Simulation summary

monoclinic AgSb$_2$S$_3$Cl in P2$_1$/m, #11
functional: HSE
theoretical E$_{gap}$: 1.11 eV